We ran r2SCAN on CaPd3 (P6_3/mmc) and found that its excess of occupied over unoccupied states in the immediate vicinity of EF is 51 % and its lesser of the two DOS values on either side of the Fermi level is 0.43 per eV per atom.
When Li3Sc5W12Si16 (P1) is calculated with PBEsol, the excess of occupied over unoccupied states in the immediate vicinity of EF is -30 % and the lesser of the two DOS values on either side of the Fermi level is 0.22 per eV per atom.
We ran r2SCAN on MgPd3 (P6_3/mmc) and found that its excess of occupied over unoccupied states in the immediate vicinity of EF is 35 % and its lesser of the two DOS values on either side of the Fermi level is 0.59 per eV per atom.
We ran r2SCAN on Ni3Sn (P6_3/mmc) and found that its excess of occupied over unoccupied states in the immediate vicinity of EF is 21 % and its lesser of the two DOS values on either side of the Fermi level is 0.52 per eV per atom.